Simulation summary

With RPBE on rescaled r2SCAN geometries, we obtain for the Si-F complex formed by replacing two Cu atoms with one Si and one F in Cu [Fm-3m] (108-site supercell, 3.97 Å apart, on lattice sites 3.57 Å apart, sharing no host neighbours) (remark: the same calculation in r2SCAN missed its lab check on indium's pairs in Cu and Ag) a binding energy of the complex (positive if association is favoured) of 0.097 eV.